Simulation summary

formula & system & method & remark & result \\
\hline
low-density a-InGaZnO$_{4}$ model with ρ = 5.24 g·cm⁻³ & Ga atom (bonded to 4 O; 2.68 Å from the defect) at an O vacancy holding two H (charge +2; as one H on metal and a hydroxyl; the missing O was bonded to 2 Ga and 1 Zn; nearest metals Ga at 1.8 Å, Zn at 2.0 Å, Ga at 2.7 Å, Zn at 3.1 Å and Zn at 3.6 Å) & r2SCAN meta-GGA & such values missed their lab check; a learned potential made the glass & quadrupole coupling C_Q of ⁷¹Ga 30.7 MHz; field-gradient asymmetry η 0.89 \\
amorphous indium gallium zinc oxide with an atomic ratio of In:Ga:Zn = 1:3:2 & Ga atom (bonded to 5 O at 1.86 to 2.21 Å), pristine structure from quench run 3 & r2SCAN with semicore states & such values missed their lab check; a learned potential made the glass & quadrupole coupling C_Q of ⁷¹Ga 14.7 MHz \\
amorphous indium gallium zinc oxide with an atomic ratio of In:Ga:Zn = 2:1:1 & Ga atom (bonded to 4 O; 2.57 Å from the defect) at an O vacancy (charge +2; the missing O was bonded to 1 In and 2 Ga; nearest metals In at 2.0 Å, Ga at 2.6 Å, Ga at 2.7 Å, Zn at 3.1 Å and Zn at 3.3 Å) & LAK on r2SCAN geometries & such values missed their lab check; a learned potential made the glass; the sign means little, as η is near 1 & quadrupole coupling C_Q of ⁷¹Ga -26.5 MHz \\
amorphous In-Ga-Zn oxide (In:Ga:Zn = 1:2:1) & Ga atom (bonded to 4 O at 1.84 to 1.89 Å), defect-free, quenched sample 4 & r2SCAN meta-GGA & such values missed their lab check; a learned potential made the glass & quadrupole coupling C_Q of ⁷¹Ga -16.6 MHz; field-gradient asymmetry η 0.62 \\
amorphous indium gallium zinc oxide with an atomic ratio of In:Ga:Zn = 1:1:2 & Ga atom (bonded to 6 O; 3.80 Å from the defect) at interstitial H (charge +1; as a hydroxyl; nearest metals Zn at 2.2 Å, Zn at 2.5 Å, In at 2.6 Å, In at 2.8 Å and In at 2.8 Å) & LAK on r2SCAN geometries & such values missed their lab check; a learned potential made the glass & quadrupole coupling C_Q of ⁷¹Ga -12.2 MHz \\
amorphous Ga2O3 & Ga atom (bonded to 4 O at 1.82 to 1.97 Å), defect-free, quenched sample 2 & HSE06 on r2SCAN geometries & such values missed their lab check; a learned potential made the glass & quadrupole coupling C_Q of ⁷¹Ga 25.1 MHz \\
amorphous In-Ga-O with In:Ga = 1:5 & Ga atom (bonded to 4 O; to 5 O without the defect; 3.90 Å from the defect) at interstitial H (charge +1; as a hydroxyl; nearest metals In at 2.4 Å, Ga at 2.5 Å, In at 2.6 Å, Ga at 3.0 Å and Ga at 3.4 Å) & HSE06 on r2SCAN geometries & such values missed their lab check; a learned potential made the glass & quadrupole coupling C_Q of ⁷¹Ga 16.5 MHz \\